DFT results

[r2SCAN+rVV10] tetragonal Bi1 O1 S2 Y1 (space group #129): dNN(Y–O) = 2.24 Å, dNN(Bi–S) = 2.51 Å
[r2SCAN] Cu2SiSe1.125S1.875 (space group #9), substitutionally disordered alloy: mixing enthalpy ΔH_mix = 8.5 meV atom⁻¹, Ω (regular solution model) = 0.072 eV per shared site, D_calc = 4.53 g cm⁻³, V/V_Vegard − 1 = -0.1 %